Relaxed structures from a DFT study of Ag at the Σ5 (310)[001] symmetric tilt grain boundary in fcc Ir

They can include metastable forms and reference structures, such as a clean host or a free molecule. Learned potentials proposed many of the starting structures, and made any amorphous part.

A periodic cell (AgIr175), relaxed in r2SCAN with the first 24 atoms held:
176
Lattice="7.69 6.0794 0 -7.69 6.0794 0 0 0 27.5599" pbc="T T T"
Ir -0.961 2.527 0.591
Ir 2.884 2.526 0.591
Ir -0.961 8.606 0.591
Ir 2.884 8.606 0.591
Ir -6.729 6.672 1.089
Ir -2.884 6.672 1.089
Ir 0.961 6.672 1.089
Ir 4.806 6.672 1.089
Ir -4.806 4.866 1.811
Ir -0.961 4.866 1.811
Ir 2.884 4.866 1.811
Ir -0.961 10.945 1.811
Ir -0.961 1.826 25.749
Ir -4.806 7.905 25.749
Ir -0.961 7.905 25.749
Ir 2.884 7.905 25.749
Ir -2.884 3.633 26.471
Ir 0.961 3.632 26.471
Ir -2.884 9.712 26.471
Ir 0.961 9.712 26.471
Ir -4.806 5.566 26.968
Ir -0.961 5.566 26.968
Ir 2.884 5.566 26.968
Ir 6.729 5.566 26.968
Ir -2.881 3.016 2.315
Ir 0.96 3.016 2.314
Ir -2.883 9.096 2.313
Ir 0.962 9.096 2.313
Ir -0.961 1.216 2.916
Ir -4.805 7.302 2.912
Ir -0.961 7.301 2.913
Ir 2.882 7.302 2.912
Ir -2.885 5.449 3.539
Ir 0.959 5.449 3.54
Ir 4.803 5.45 3.537
Ir -6.729 5.45 3.537
Ir -0.963 3.635 4.184
Ir 2.88 3.636 4.184
Ir -0.963 9.714 4.185
Ir 2.883 9.716 4.185
Ir 0.967 1.827 4.758
Ir -2.883 7.903 4.755
Ir 0.959 7.903 4.754
Ir 4.799 7.906 4.759
Ir 6.728 6.074 5.348
Ir -4.807 6.07 5.357
Ir -0.962 6.07 5.358
Ir 2.883 6.07 5.356
Ir -2.884 4.253 5.974
Ir 0.958 4.254 5.975
Ir 4.805 4.258 5.976
Ir 0.958 10.337 5.977
Ir -0.963 2.417 6.604
Ir 2.886 2.415 6.602
Ir -0.963 8.501 6.618
Ir 2.88 8.493 6.602
Ir -6.728 6.699 7.171
Ir -2.882 6.696 7.174
Ir 0.956 6.696 7.174
Ir 4.801 6.699 7.172
Ir -4.805 4.858 7.8
Ir -0.963 4.85 7.801
Ir 2.879 4.859 7.801
Ir -0.963 10.967 7.757
Ir -2.886 3.038 8.42
Ir 0.957 3.037 8.42
Ir -2.92 9.107 8.395
Ir 0.992 9.107 8.394
Ir -0.965 1.19 9.028
Ir -4.805 7.29 9.025
Ir -0.964 7.254 9.01
Ir 2.876 7.289 9.025
Ir -6.716 5.491 9.587
Ir -2.885 5.472 9.594
Ir 0.958 5.471 9.595
Ir 4.79 5.491 9.587
Ir -0.964 3.658 10.238
Ir 2.901 3.66 10.241
Ag -0.964 9.722 10.249
Ir 2.862 9.74 10.241
Ir 0.96 1.806 10.863
Ir -2.903 7.87 10.899
Ir 0.973 7.871 10.899
Ir 4.801 7.886 10.864
Ir -4.813 6.084 11.469
Ir -0.965 6.112 11.47
Ir 2.882 6.085 11.469
Ir 6.725 6.142 11.484
Ir -2.889 4.238 11.965
Ir 0.956 4.238 11.965
Ir 4.742 4.257 12.001
Ir 1.016 10.336 12.001
Ir -0.964 2.427 12.694
Ir 2.876 2.431 12.702
Ir 2.886 8.51 12.701
Ir -0.965 8.444 12.809
Ir -6.732 6.589 13.195
Ir -2.903 6.558 13.2
Ir 0.974 6.558 13.2
Ir 4.804 6.589 13.195
Ir -2.883 3.553 14.373
Ir 0.958 3.553 14.373
Ir -2.89 9.635 14.38
Ir 0.965 9.635 14.38
Ir -4.809 5.487 14.882
Ir -0.964 5.478 14.878
Ir 2.882 5.487 14.883
Ir 6.726 5.48 14.867
Ir 0.958 1.213 15.595
Ir -2.89 7.291 15.594
Ir 0.961 7.292 15.594
Ir 4.803 7.292 15.595
Ir -0.964 3.061 16.1
Ir 2.879 3.061 16.1
Ir -0.964 9.137 16.088
Ir 2.883 9.14 16.1
Ir -2.887 4.855 16.701
Ir 0.958 4.855 16.701
Ir 4.805 4.856 16.7
Ir 0.956 10.936 16.7
Ir -4.808 6.708 17.326
Ir -0.963 6.709 17.322
Ir 2.881 6.708 17.325
Ir 6.726 6.707 17.323
Ir -2.883 2.44 17.972
Ir 0.96 2.44 17.971
Ir -2.884 8.52 17.971
Ir 0.961 8.52 17.971
Ir -4.808 4.253 18.539
Ir -0.964 4.253 18.539
Ir 2.882 4.253 18.539
Ir -0.963 10.33 18.537
Ir -6.732 6.083 19.142
Ir -2.886 6.084 19.143
Ir 0.958 6.084 19.143
Ir 4.804 6.083 19.142
Ir -0.962 1.818 19.76
Ir -4.807 7.899 19.761
Ir -0.962 7.898 19.76
Ir 2.883 7.899 19.761
Ir -2.885 3.661 20.387
Ir 0.96 3.661 20.387
Ir -2.885 9.74 20.387
Ir 0.96 9.74 20.387
Ir -4.807 5.456 20.958
Ir -0.962 5.456 20.958
Ir 2.883 5.456 20.958
Ir 6.728 5.456 20.958
Ir 0.96 1.219 21.584
Ir -2.885 7.298 21.585
Ir 0.959 7.298 21.585
Ir 4.804 7.298 21.584
Ir -0.961 3.033 22.203
Ir 2.884 3.034 22.203
Ir -0.961 9.113 22.203
Ir 2.884 9.113 22.203
Ir -2.884 4.864 22.806
Ir 0.961 4.864 22.806
Ir 4.806 4.864 22.806
Ir 0.961 10.944 22.806
Ir -4.808 6.677 23.374
Ir -0.963 6.677 23.374
Ir 2.882 6.677 23.374
Ir 6.727 6.676 23.374
Ir -2.884 2.409 24.021
Ir 0.961 2.41 24.021
Ir -2.884 8.489 24.021
Ir 0.961 8.489 24.021
Ir -4.806 4.262 24.647
Ir -0.96 4.262 24.646
Ir 2.885 4.262 24.647
Ir -0.96 10.341 24.647
Ir -6.728 6.057 25.246
Ir -2.883 6.057 25.246
Ir 0.962 6.056 25.246
Ir 4.807 6.057 25.245

A slab (AgIr175), relaxed in r2SCAN with the first 24 atoms held:
176
Lattice="7.69 6.0794 0 -7.69 6.0794 0 0 0 39.18" pbc="T T F"
Ir -0.961 1.838 17.777
Ir -4.806 7.916 17.777
Ir -0.96 7.917 17.777
Ir 2.884 7.917 17.777
Ir -2.883 3.642 18.5
Ir 0.962 3.641 18.5
Ir -2.883 9.721 18.5
Ir 0.962 9.721 18.5
Ir -4.806 5.579 18.999
Ir -0.961 5.579 18.999
Ir 2.884 5.579 18.999
Ir 6.73 5.579 18.999
Ir -0.961 2.539 20.18
Ir 2.884 2.539 20.18
Ir -0.96 8.618 20.18
Ir 2.884 8.618 20.18
Ir -6.728 6.681 20.678
Ir -2.883 6.681 20.678
Ir 0.962 6.681 20.678
Ir 4.807 6.681 20.678
Ir -4.806 4.878 21.401
Ir -0.961 4.878 21.401
Ir 2.884 4.877 21.401
Ir -0.96 10.957 21.401
Ir -2.888 3.672 6.49
Ir 0.957 3.672 6.49
Ir -2.888 9.751 6.49
Ir 0.957 9.751 6.49
Ir -4.81 5.445 7.03
Ir -0.965 5.445 7.03
Ir 2.88 5.445 7.03
Ir 6.725 5.445 7.03
Ir 0.959 1.213 7.559
Ir -2.886 7.293 7.559
Ir 0.959 7.293 7.559
Ir 4.804 7.293 7.559
Ir -0.965 3.026 8.089
Ir 2.88 3.026 8.089
Ir -0.965 9.105 8.089
Ir 2.88 9.105 8.089
Ir -2.885 4.899 8.76
Ir 0.96 4.899 8.76
Ir 4.805 4.899 8.76
Ir 0.96 10.978 8.76
Ir -4.807 6.736 9.355
Ir -0.962 6.736 9.355
Ir 2.883 6.736 9.355
Ir 6.728 6.736 9.355
Ir -2.885 2.439 9.961
Ir 0.96 2.439 9.961
Ir -2.885 8.519 9.961
Ir 0.96 8.519 9.961
Ir -4.807 4.262 10.563
Ir -0.962 4.262 10.563
Ir 2.883 4.262 10.563
Ir -0.962 10.341 10.563
Ir -6.73 6.092 11.167
Ir -2.885 6.092 11.167
Ir 0.96 6.092 11.167
Ir 4.805 6.092 11.167
Ir -0.963 1.833 11.796
Ir -4.808 7.912 11.796
Ir -0.963 7.912 11.796
Ir 2.882 7.912 11.796
Ir -2.885 3.655 12.394
Ir 0.96 3.655 12.394
Ir -2.885 9.734 12.394
Ir 0.96 9.734 12.394
Ir -4.806 5.466 12.984
Ir -0.961 5.466 12.984
Ir 2.884 5.466 12.984
Ir 6.728 5.466 12.984
Ir 0.96 1.23 13.616
Ir -2.885 7.309 13.616
Ir 0.96 7.309 13.616
Ir 4.805 7.309 13.616
Ir -0.962 3.044 14.23
Ir 2.883 3.044 14.231
Ir -0.962 9.123 14.23
Ir 2.883 9.123 14.23
Ir -2.885 4.872 14.827
Ir 0.96 4.872 14.827
Ir 4.805 4.872 14.827
Ir 0.96 10.951 14.826
Ir -4.806 6.685 15.398
Ir -0.961 6.686 15.398
Ir 2.884 6.685 15.398
Ir 6.729 6.685 15.398
Ir -2.884 2.422 16.051
Ir 0.961 2.422 16.051
Ir -2.884 8.502 16.052
Ir 0.961 8.502 16.051
Ir -4.805 4.273 16.672
Ir -0.96 4.273 16.672
Ir 2.884 4.273 16.673
Ir -0.961 10.353 16.672
Ir -6.728 6.066 17.274
Ir -2.884 6.066 17.275
Ir 0.961 6.066 17.274
Ir 4.807 6.066 17.275
Ir -2.883 3.026 21.903
Ir 0.962 3.027 21.904
Ir -2.884 9.106 21.907
Ir 0.961 9.106 21.904
Ir -0.962 1.232 22.507
Ir -4.806 7.313 22.505
Ir -0.961 7.313 22.505
Ir 2.886 7.312 22.507
Ir -6.73 5.462 23.126
Ir -2.884 5.462 23.126
Ir 0.962 5.462 23.127
Ir 4.806 5.459 23.133
Ir -0.961 3.647 23.779
Ir 2.883 3.646 23.782
Ir -0.961 9.725 23.782
Ir 2.883 9.725 23.78
Ir 0.961 1.832 24.352
Ir -2.885 7.912 24.351
Ir 0.96 7.912 24.352
Ir 4.805 7.911 24.353
Ir -4.807 6.085 24.947
Ir -0.962 6.085 24.947
Ir 2.884 6.081 24.949
Ir 6.727 6.082 24.948
Ir -2.885 4.269 25.559
Ir 0.959 4.269 25.56
Ir 4.805 4.261 25.584
Ir 0.961 10.348 25.561
Ir -0.961 2.426 26.193
Ir 2.882 2.426 26.196
Ir -0.96 8.506 26.195
Ir 2.883 8.505 26.192
Ir -6.728 6.697 26.78
Ir -2.885 6.697 26.782
Ir 0.958 6.697 26.782
Ir 4.805 6.695 26.782
Ir -4.806 4.873 27.379
Ir -0.965 4.874 27.38
Ir 2.872 4.875 27.395
Ir -0.952 10.956 27.394
Ir -2.885 3.053 28.006
Ir 0.963 3.051 28.01
Ir -2.884 9.129 28.013
Ir 0.957 9.132 28.01
Ir -0.958 1.222 28.611
Ir -4.8 7.3 28.619
Ir -0.97 7.3 28.62
Ir 2.879 7.301 28.611
Ir -6.72 5.483 29.213
Ir -2.885 5.489 29.235
Ir 0.952 5.483 29.212
Ir 4.805 5.482 29.216
Ir -0.964 3.699 29.815
Ir 2.884 3.693 29.83
Ir -0.962 9.773 29.829
Ir 2.886 9.779 29.815
Ir 0.957 1.862 30.409
Ir -2.885 7.938 30.442
Ir 0.964 7.942 30.409
Ir 4.805 7.925 30.407
Ir -4.797 6.076 31.077
Ir -0.977 6.075 31.078
Ir 2.884 6.06 31.089
Ir 6.722 6.06 31.088
Ir -2.886 4.204 31.567
Ir 4.805 4.238 31.622
Ir 0.942 4.26 31.618
Ir 0.975 10.339 31.619
Ir -0.96 2.398 32.139
Ir 2.846 2.427 32.145
Ir -0.928 8.508 32.146
Ir 2.876 8.478 32.14
Ir -6.714 6.709 32.672
Ir 0.939 6.709 32.672
Ir 4.803 6.708 32.687
Ag -2.885 6.661 33.038

A slab (AgIr175), relaxed in r2SCAN with the first 24 atoms held:
176
Lattice="7.69 6.0794 0 -7.69 6.0794 0 0 0 39.18" pbc="T T F"
Ir -0.961 1.838 17.777
Ir -4.806 7.916 17.777
Ir -0.96 7.917 17.777
Ir 2.884 7.917 17.777
Ir -2.883 3.642 18.5
Ir 0.962 3.641 18.5
Ir -2.883 9.721 18.5
Ir 0.962 9.721 18.5
Ir -4.806 5.579 18.999
Ir -0.961 5.579 18.999
Ir 2.884 5.579 18.999
Ir 6.73 5.579 18.999
Ir -0.961 2.539 20.18
Ir 2.884 2.539 20.18
Ir -0.96 8.618 20.18
Ir 2.884 8.618 20.18
Ir -6.728 6.681 20.678
Ir -2.883 6.681 20.678
Ir 0.962 6.681 20.678
Ir 4.807 6.681 20.678
Ir -4.806 4.878 21.401
Ir -0.961 4.878 21.401
Ir 2.884 4.877 21.401
Ir -0.96 10.957 21.401
Ir -2.888 3.672 6.491
Ir 0.957 3.671 6.491
Ir -2.888 9.751 6.491
Ir 0.957 9.751 6.491
Ir -4.81 5.444 7.03
Ir -0.965 5.445 7.03
Ir 2.88 5.444 7.03
Ir 6.725 5.445 7.03
Ir 0.959 1.213 7.559
Ir -2.886 7.293 7.559
Ir 0.959 7.293 7.56
Ir 4.804 7.293 7.56
Ir -0.965 3.026 8.089
Ir 2.88 3.026 8.089
Ir -0.965 9.105 8.089
Ir 2.88 9.105 8.089
Ir -2.885 4.899 8.76
Ir 0.96 4.899 8.76
Ir 4.805 4.899 8.76
Ir 0.96 10.978 8.76
Ir -4.807 6.736 9.356
Ir -0.962 6.736 9.356
Ir 2.883 6.736 9.356
Ir 6.728 6.736 9.356
Ir -2.885 2.439 9.961
Ir 0.96 2.439 9.961
Ir -2.885 8.518 9.961
Ir 0.96 8.519 9.961
Ir -4.807 4.262 10.563
Ir -0.962 4.262 10.563
Ir 2.883 4.262 10.563
Ir -0.962 10.341 10.563
Ir -6.73 6.092 11.167
Ir -2.885 6.092 11.167
Ir 0.96 6.092 11.167
Ir 4.805 6.092 11.167
Ir -0.963 1.833 11.796
Ir -4.808 7.912 11.796
Ir -0.963 7.912 11.796
Ir 2.882 7.912 11.796
Ir -2.885 3.655 12.394
Ir 0.96 3.655 12.394
Ir -2.885 9.734 12.394
Ir 0.96 9.734 12.394
Ir -4.806 5.466 12.984
Ir -0.961 5.466 12.984
Ir 2.884 5.466 12.984
Ir 6.729 5.466 12.984
Ir 0.96 1.229 13.616
Ir -2.885 7.309 13.616
Ir 0.961 7.309 13.616
Ir 4.805 7.309 13.616
Ir -0.962 3.044 14.23
Ir 2.883 3.044 14.23
Ir -0.962 9.123 14.23
Ir 2.883 9.123 14.23
Ir -2.885 4.872 14.827
Ir 0.96 4.872 14.827
Ir 4.805 4.872 14.827
Ir 0.96 10.951 14.827
Ir -4.806 6.685 15.398
Ir -0.961 6.685 15.398
Ir 2.884 6.685 15.398
Ir 6.729 6.686 15.398
Ir -2.884 2.422 16.051
Ir 0.961 2.422 16.051
Ir -2.884 8.501 16.051
Ir 0.961 8.502 16.051
Ir -4.806 4.273 16.672
Ir -0.961 4.273 16.672
Ir 2.884 4.273 16.672
Ir -0.961 10.353 16.672
Ir -6.729 6.066 17.275
Ir -2.884 6.066 17.275
Ir 0.961 6.066 17.275
Ir 4.806 6.066 17.275
Ir -2.883 3.025 21.904
Ir 0.961 3.026 21.904
Ir -2.883 9.107 21.903
Ir 0.961 9.107 21.903
Ir -0.96 1.231 22.511
Ir -4.805 7.313 22.505
Ir -0.96 7.313 22.506
Ir 2.884 7.313 22.505
Ir -6.727 5.461 23.128
Ir -2.883 5.463 23.125
Ir 0.96 5.462 23.125
Ir 4.804 5.46 23.128
Ir -0.962 3.645 23.779
Ir 2.883 3.644 23.779
Ir -0.962 9.726 23.781
Ir 2.884 9.724 23.78
Ir 0.96 1.83 24.351
Ir -2.883 7.912 24.352
Ir 0.96 7.912 24.352
Ir 4.806 7.909 24.35
Ir -4.804 6.082 24.945
Ir -0.961 6.084 24.948
Ir 2.88 6.082 24.945
Ir 6.728 6.08 24.959
Ir -2.883 4.268 25.56
Ir 0.959 4.268 25.56
Ir 4.804 4.269 25.562
Ir 0.962 10.349 25.562
Ir -0.961 2.423 26.189
Ir 2.888 2.426 26.19
Ir -0.962 8.502 26.2
Ir 2.88 8.506 26.191
Ir -6.716 6.698 26.792
Ir -2.881 6.693 26.785
Ir 0.957 6.694 26.785
Ir 4.792 6.698 26.791
Ir -4.806 4.868 27.379
Ir -0.962 4.872 27.381
Ir 2.881 4.867 27.379
Ir -0.962 10.948 27.38
Ir -2.884 3.053 28.004
Ir 0.959 3.053 28.003
Ir -2.879 9.128 28.017
Ir 0.953 9.127 28.015
Ir -0.963 1.224 28.612
Ir -4.801 7.303 28.605
Ir -0.962 7.304 28.645
Ir 2.878 7.304 28.605
Ir -6.729 5.474 29.207
Ir -2.879 5.481 29.218
Ir 0.956 5.481 29.219
Ir 4.806 5.475 29.208
Ir -0.961 3.695 29.819
Ir 2.879 3.691 29.809
Ir -0.962 9.76 29.83
Ir 2.887 9.771 29.81
Ir 0.953 1.85 30.399
Ir -2.88 7.933 30.445
Ir 0.955 7.934 30.444
Ir 4.814 7.93 30.398
Ir 6.726 6.036 31.095
Ir -4.818 6.066 31.074
Ir -0.962 6.06 31.095
Ir 2.89 6.067 31.072
Ir -2.882 4.233 31.616
Ir 0.956 4.232 31.616
Ir 4.745 4.283 31.597
Ir 1.018 10.363 31.597
Ir -0.964 2.394 32.139
Ir 2.879 2.396 32.132
Ir 2.884 8.477 32.131
Ag -0.964 8.661 32.574
Ir -2.926 6.642 32.667
Ir 0.999 6.643 32.669
Ir -6.725 6.728 32.687
Ir 4.796 6.729 32.687

A slab (AgIr176), relaxed in r2SCAN with the first 24 atoms held:
177
Lattice="7.69 6.0794 0 -7.69 6.0794 0 0 0 39.18" pbc="T T F"
Ir -0.961 1.838 17.777
Ir -4.806 7.916 17.777
Ir -0.96 7.917 17.777
Ir 2.884 7.917 17.777
Ir -2.883 3.642 18.5
Ir 0.962 3.641 18.5
Ir -2.883 9.721 18.5
Ir 0.962 9.721 18.5
Ir -4.806 5.579 18.999
Ir -0.961 5.579 18.999
Ir 2.884 5.579 18.999
Ir 6.73 5.579 18.999
Ir -0.961 2.539 20.18
Ir 2.884 2.539 20.18
Ir -0.96 8.618 20.18
Ir 2.884 8.618 20.18
Ir -6.728 6.681 20.678
Ir -2.883 6.681 20.678
Ir 0.962 6.681 20.678
Ir 4.807 6.681 20.678
Ir -4.806 4.878 21.401
Ir -0.961 4.878 21.401
Ir 2.884 4.877 21.401
Ir -0.96 10.957 21.401
Ir -2.888 3.672 6.49
Ir 0.957 3.672 6.49
Ir -2.888 9.751 6.49
Ir 0.957 9.751 6.49
Ir -4.81 5.445 7.029
Ir -0.965 5.445 7.029
Ir 2.88 5.445 7.029
Ir 6.725 5.445 7.029
Ir 0.959 1.213 7.559
Ir -2.886 7.293 7.559
Ir 0.959 7.293 7.559
Ir 4.804 7.293 7.559
Ir -0.965 3.026 8.088
Ir 2.88 3.026 8.088
Ir -0.965 9.105 8.088
Ir 2.88 9.105 8.088
Ir -2.885 4.899 8.759
Ir 0.96 4.899 8.759
Ir 4.805 4.899 8.759
Ir 0.96 10.979 8.759
Ir -4.807 6.736 9.355
Ir -0.962 6.736 9.355
Ir 2.883 6.736 9.355
Ir 6.728 6.736 9.355
Ir -2.885 2.439 9.96
Ir 0.96 2.439 9.96
Ir -2.885 8.519 9.96
Ir 0.96 8.519 9.96
Ir -4.807 4.262 10.563
Ir -0.962 4.262 10.563
Ir 2.883 4.262 10.563
Ir -0.962 10.341 10.563
Ir -6.73 6.092 11.166
Ir -2.885 6.092 11.166
Ir 0.96 6.092 11.166
Ir 4.805 6.092 11.166
Ir -0.963 1.833 11.796
Ir -4.808 7.913 11.796
Ir -0.963 7.912 11.796
Ir 2.882 7.912 11.796
Ir -2.885 3.655 12.393
Ir 0.96 3.655 12.393
Ir -2.885 9.735 12.393
Ir 0.96 9.735 12.393
Ir -4.806 5.466 12.983
Ir -0.961 5.466 12.983
Ir 2.884 5.466 12.983
Ir 6.729 5.466 12.983
Ir 0.96 1.23 13.616
Ir -2.885 7.309 13.616
Ir 0.96 7.309 13.616
Ir 4.805 7.309 13.616
Ir -0.962 3.044 14.23
Ir 2.883 3.044 14.23
Ir -0.962 9.123 14.23
Ir 2.883 9.123 14.23
Ir -2.885 4.872 14.826
Ir 0.96 4.872 14.826
Ir 4.805 4.872 14.826
Ir 0.96 10.951 14.826
Ir -4.806 6.686 15.397
Ir -0.961 6.686 15.398
Ir 2.884 6.686 15.398
Ir 6.729 6.685 15.398
Ir -2.884 2.422 16.051
Ir 0.961 2.422 16.051
Ir -2.884 8.502 16.051
Ir 0.961 8.502 16.051
Ir -4.805 4.273 16.672
Ir -0.961 4.273 16.672
Ir 2.885 4.273 16.672
Ir -0.961 10.352 16.672
Ir -6.729 6.066 17.274
Ir -2.884 6.066 17.275
Ir 0.961 6.066 17.275
Ir 4.806 6.066 17.275
Ir -2.884 3.027 21.904
Ir 0.961 3.026 21.904
Ir -2.883 9.106 21.904
Ir 0.962 9.105 21.905
Ir -0.96 1.233 22.507
Ir -4.806 7.313 22.507
Ir -0.961 7.312 22.507
Ir 2.885 7.312 22.507
Ir -6.729 5.462 23.128
Ir -2.884 5.462 23.127
Ir 0.961 5.462 23.127
Ir 4.806 5.462 23.127
Ir -0.962 3.646 23.781
Ir 2.884 3.646 23.781
Ir -0.962 9.726 23.78
Ir 2.884 9.726 23.78
Ir 0.96 7.913 24.349
Ir 0.96 1.833 24.353
Ir -2.885 7.912 24.352
Ir 4.806 7.912 24.352
Ir -4.808 6.084 24.948
Ir -0.962 6.083 24.949
Ir 2.883 6.084 24.949
Ir 6.729 6.084 24.948
Ir -2.885 4.269 25.564
Ir 0.96 4.267 25.565
Ir 4.806 4.269 25.564
Ir 0.961 10.348 25.563
Ir -0.961 2.426 26.196
Ir 2.883 2.426 26.196
Ir -0.962 8.506 26.194
Ir 2.885 8.506 26.194
Ir -6.73 6.695 26.787
Ir -2.886 6.695 26.786
Ir 0.96 6.695 26.776
Ir 4.806 6.695 26.786
Ir -4.808 4.874 27.383
Ir -0.963 4.873 27.38
Ir 2.883 4.873 27.379
Ir -0.962 10.954 27.383
Ir -2.886 3.052 28.013
Ir 0.96 3.051 28.018
Ir -2.884 9.131 28.013
Ir 0.96 9.134 28.011
Ir -0.961 1.223 28.62
Ir -4.808 7.303 28.62
Ir -0.957 7.301 28.609
Ir 2.878 7.301 28.61
Ir -6.729 5.482 29.221
Ir -2.883 5.48 29.216
Ir 0.961 5.474 29.218
Ir 4.805 5.48 29.216
Ir -0.962 3.695 29.825
Ir 2.882 3.695 29.825
Ir -0.961 9.774 29.822
Ir 2.882 9.774 29.822
Ir 0.96 1.861 30.431
Ir -2.887 7.94 30.422
Ir 0.96 7.939 30.411
Ir 4.807 7.94 30.422
Ir -4.804 6.067 31.095
Ir -0.964 6.073 31.081
Ir 2.881 6.074 31.082
Ir 6.721 6.066 31.095
Ir -2.891 4.255 31.62
Ir 0.96 4.281 31.617
Ir 4.809 4.255 31.62
Ir 0.959 10.334 31.624
Ir -0.959 8.487 32.148
Ir 2.875 8.487 32.148
Ir -0.995 2.405 32.157
Ir 2.912 2.406 32.157
Ir -6.732 6.665 32.697
Ir -2.871 6.698 32.69
Ir 0.958 6.719 32.694
Ir 4.786 6.699 32.691
Ag 0.959 3.019 34.041

A slab (AgIr175), relaxed in r2SCAN with the first 24 atoms held:
176
Lattice="7.69 6.0794 0 -7.69 6.0794 0 0 0 39.18" pbc="T T F"
Ir -0.961 1.838 17.777
Ir -4.806 7.916 17.777
Ir -0.96 7.917 17.777
Ir 2.884 7.917 17.777
Ir -2.883 3.642 18.5
Ir 0.962 3.641 18.5
Ir -2.883 9.721 18.5
Ir 0.962 9.721 18.5
Ir -4.806 5.579 18.999
Ir -0.961 5.579 18.999
Ir 2.884 5.579 18.999
Ir 6.73 5.579 18.999
Ir -0.961 2.539 20.18
Ir 2.884 2.539 20.18
Ir -0.96 8.618 20.18
Ir 2.884 8.618 20.18
Ir -6.728 6.681 20.678
Ir -2.883 6.681 20.678
Ir 0.962 6.681 20.678
Ir 4.807 6.681 20.678
Ir -4.806 4.878 21.401
Ir -0.961 4.878 21.401
Ir 2.884 4.877 21.401
Ir -0.96 10.957 21.401
Ag -0.964 7.877 5.605
Ir -2.894 3.658 6.487
Ir 0.964 3.657 6.487
Ir -2.883 9.761 6.472
Ir 0.954 9.759 6.472
Ir -4.821 5.435 7.027
Ir -0.964 5.426 7.013
Ir 2.892 5.436 7.027
Ir 6.725 5.46 7.034
Ir -2.912 7.288 7.543
Ir 0.985 7.287 7.542
Ir 0.957 1.216 7.557
Ir 4.806 7.296 7.557
Ir -0.965 3.025 8.088
Ir 2.886 3.029 8.087
Ir -0.964 9.146 8.149
Ir 2.875 9.108 8.088
Ir -2.884 4.9 8.753
Ir 0.96 4.9 8.753
Ir 4.801 4.908 8.766
Ir 0.964 10.988 8.765
Ir -4.806 6.736 9.351
Ir -0.962 6.73 9.352
Ir 2.881 6.736 9.351
Ir 6.728 6.732 9.356
Ir -2.884 2.441 9.961
Ir 0.96 2.44 9.961
Ir -2.883 8.518 9.961
Ir 0.959 8.518 9.961
Ir -4.807 4.261 10.564
Ir -0.962 4.262 10.558
Ir 2.883 4.261 10.564
Ir -0.963 10.343 10.563
Ir -6.732 6.094 11.174
Ir -2.884 6.093 11.162
Ir 0.959 6.093 11.163
Ir 4.807 6.095 11.174
Ir -0.963 1.836 11.797
Ir -4.808 7.911 11.794
Ir -0.963 7.911 11.796
Ir 2.883 7.911 11.794
Ir -2.885 3.656 12.392
Ir 0.96 3.656 12.393
Ir -2.886 9.734 12.397
Ir 0.962 9.734 12.396
Ir -4.805 5.467 12.982
Ir -0.962 5.466 12.982
Ir 2.881 5.467 12.982
Ir 6.729 5.465 12.988
Ir 0.958 1.228 13.613
Ir -2.885 7.307 13.615
Ir 0.961 7.308 13.615
Ir 4.807 7.307 13.614
Ir -0.962 3.045 14.233
Ir 2.882 3.043 14.23
Ir -0.962 9.122 14.229
Ir 2.884 9.123 14.229
Ir -2.884 4.872 14.826
Ir 0.96 4.872 14.827
Ir 4.806 4.872 14.825
Ir 0.959 10.951 14.825
Ir -4.807 6.685 15.397
Ir -0.961 6.686 15.397
Ir 2.885 6.685 15.397
Ir 6.729 6.688 15.402
Ir -2.885 2.422 16.051
Ir 0.962 2.422 16.051
Ir -2.885 8.501 16.051
Ir 0.962 8.501 16.051
Ir -4.805 4.273 16.672
Ir -0.96 4.272 16.672
Ir 2.885 4.273 16.672
Ir -0.961 10.352 16.673
Ir -6.728 6.066 17.274
Ir -2.884 6.066 17.274
Ir 0.961 6.066 17.274
Ir 4.806 6.066 17.274
Ir -2.883 3.025 21.903
Ir 0.961 3.026 21.904
Ir -2.883 9.107 21.903
Ir 0.961 9.107 21.903
Ir -0.96 1.23 22.513
Ir -4.806 7.314 22.505
Ir -0.96 7.314 22.506
Ir 2.884 7.314 22.505
Ir -6.726 5.461 23.128
Ir -2.883 5.464 23.125
Ir 0.96 5.463 23.125
Ir 4.803 5.46 23.129
Ir -0.962 3.644 23.779
Ir 2.884 3.645 23.78
Ir -0.962 9.728 23.781
Ir 2.883 9.725 23.781
Ir 0.961 1.831 24.35
Ir 4.804 7.911 24.349
Ir -2.883 7.913 24.352
Ir 0.959 7.913 24.352
Ir -4.803 6.083 24.944
Ir -0.962 6.084 24.948
Ir 2.879 6.083 24.945
Ir 6.728 6.081 24.964
Ir -2.883 4.269 25.559
Ir 0.959 4.27 25.559
Ir 4.804 4.27 25.564
Ir 0.962 10.35 25.563
Ir -0.962 2.425 26.185
Ir 2.888 2.427 26.19
Ir -0.962 8.502 26.202
Ir 2.879 8.507 26.191
Ir -6.717 6.7 26.797
Ir -2.88 6.696 26.785
Ir 0.956 6.696 26.786
Ir 4.792 6.699 26.796
Ir -4.805 4.87 27.379
Ir -0.963 4.874 27.381
Ir 2.88 4.869 27.379
Ir -0.961 10.947 27.377
Ir -2.887 3.058 28.005
Ir 0.962 3.057 28.004
Ir -2.878 9.129 28.017
Ir 0.952 9.128 28.017
Ir -0.963 1.224 28.608
Ir -4.803 7.304 28.602
Ir -0.963 7.308 28.649
Ir 2.879 7.305 28.602
Ir -6.728 5.474 29.204
Ir -2.878 5.486 29.219
Ir 0.954 5.486 29.219
Ir 4.803 5.474 29.206
Ir -0.962 3.691 29.815
Ir 2.877 3.689 29.804
Ir 2.888 9.769 29.804
Ir -0.963 9.745 29.865
Ir 0.945 1.848 30.394
Ir 4.821 7.929 30.392
Ir -2.849 7.946 30.468
Ir 0.923 7.947 30.468
Ir 6.724 6.025 31.101
Ir -4.817 6.067 31.072
Ir -0.962 6.086 31.095
Ir 2.887 6.069 31.069
Ir -2.879 4.23 31.616
Ir 0.952 4.229 31.614
Ir 4.746 4.279 31.578
Ir 1.016 10.359 31.577
Ir -0.965 2.394 32.135
Ir 2.885 2.399 32.123
Ir 2.878 8.48 32.123
Ir -2.93 6.641 32.647
Ir 1.004 6.641 32.649
Ir -6.721 6.728 32.683
Ir 4.791 6.729 32.683
